{"compound": "HfCaSb", "space_group": "P4/nmm", "method": "r2SCAN+SOC", "atomic volume [Å³/atom]": 26.1}
{"compound": "W2Ta2S7Se", "space_group": "P3m1", "method": "optB86b-vdW", "remark": "doubtful: it includes the strain energy of another functional's geometry", "formation energy [eV/atom]": -0.88}
{"compound": "AuBa2As", "space_group": "R3m", "method": "PBEsol", "shear modulus (VRH average) [GPa]": 12.98, "aggregate Young's modulus Y (VRH) [GPa]": 33.67, "second-order elastic constant C11 [GPa]": 44.29, "second-order elastic constant C12 [GPa]": 21.45, "second-order elastic constant C13 [GPa]": 18.56}
{"compound": "ordered MgSe0.25Te0.75", "space_group": "P-4m2", "method": "PET-MAD-S 1.6 (machine-learned potential)", "formation energy [eV/atom]": -1.17}
{"compound": "K2PtCl6-type TiRb2Cl6", "method": "r2SCAN", "lowest zone-centre optic mode frequency (negative when imaginary) [cm-1]": 42.38, "relative permittivity εr (electronic contribution, averaged over directions)": 3.109, "mean long-wavelength refractive index": 1.763, "birefringence Δn (ne − no)": 0.000}
{"compound": "ZnCo2ZrHf", "space_group": "Imm2", "method": "PBEsol", "formation energy [eV/atom]": -0.38}
{"compound": "Ge4Si3C", "space_group": "P3m1", "method": "OFR2", "density of electronic states g(E) within roughly 0.2 eV on either side of the Fermi level [states/eV per atom]": 0.066}
{"compound": "Ca4RbKCs2Sb4", "space_group": "I4mm", "system": "-0.5% uniaxial strain along [100]", "method": "PBEsol", "static εr": 12.2}
{"compound": "Zn2SbBr", "space_group": "I-42d", "method": "r2SCAN", "remark": "doubtful", "direction-averaged hole mass mh (harmonic mean) [mₑ]": 3.900}
{"compound": "Pb3Zn3Te5Se", "space_group": "Cm", "method": "optB88-vdW", "atomic volume [Å³/atom]": 33.5}
{"compound": "GaNiRhZr", "space_group": "F-43m", "method": "PBEsol", "remark": "without LO-TO splitting", "highest-frequency Γ mode without LO–TO splitting [cm-1]": 212}
{"compound": "Li6NO5I", "space_group": "F-43m", "method": "PBEsol", "direction-averaged hole mass mh (harmonic mean) [mₑ]": 2.660, "shear modulus (VRH average) [GPa]": 35.87, "aggregate Young's modulus Y (VRH) [GPa]": 89.50, "second-order elastic constant C11 [GPa]": 110.6, "second-order elastic constant C12 [GPa]": 33.39}